DFT results

compound	system	method	remark	mean hafnium-oxygen bond length to the surface before the kick [Å]	mean hafnium-chlorine bond length to the surface before the kick [Å]	d(Cl–Hf) for the bond to the surface before the kick [Å]	intra-group Hf-Cl bond length in the unkicked structure [Å]	group Bader charge q_Bader before recoil [e]	Bader partial charge on the recoil hafnium atom before it is kicked [e]
amorphous HfO2 with 6.7 OH per nm², then with OH replaced by Cl at 6.7 per nm²	recoil ejection of HfCl from the surface, outward-normal kick to the whole HfCl group incl. shared ligands, 3 Hf-O, 3 Hf-Cl and 1 Cl-Hf bonds to the surface, Hf 3.66 Å below the highest atom, 1.19 nm² cell, 0 K	r2SCAN	a learned potential made the glass	1.99	2.76	2.69	2.55	1.85	2.51